First-principles data

[PBEsol] Ti₂PbC MAX phase: volume = 15 Å³/atom
[the RPA on the spins' coupling (on r²SCAN+U's orbitals)] lithium manganese arsenate (LiMnAsO₄) (space group Pnma): lead of parallel spins by the RPA = -11 meV per magnetic atom, coupling across one anion by the RPA = -2.8 meV